VW3P8 [Cm] by DFT (r2SCAN) => states at the Fermi level 0.25 per eV per atom